First-principles data

compound & space group & system & measured & functional & result \\
\hline
ZrWSe3Te & No. 156 & - & - & rev-vdW-DF2 & DOS within ~0.2 eV of E_F 0.275 states/eV per atom \\
Fe2Y & No. 227 & - & ordered moment 1.77 μB (MgCu2 type, for Fe) & DFT (PBEsol) & DOS within ~0.2 eV of E_F 0.944 states/eV per atom; spin polarization ratio near the Fermi energy 3.18 %; highest spin moment of any atom 1.719 μ_B \\
TaTiSi2 & No. 187 & +3.38% shear, axes [11-20] and [0001] & - & TPSS & DOS within ~0.2 eV of E_F 0.427 states/eV per atom; average Fermi velocity 6.506 10⁵ m/s \\
B2 ZnLa & - & - & - & MS2 & DOS within ~0.2 eV of E_F 1.035 states/eV per atom; average Fermi velocity 4.115 10⁵ m/s \\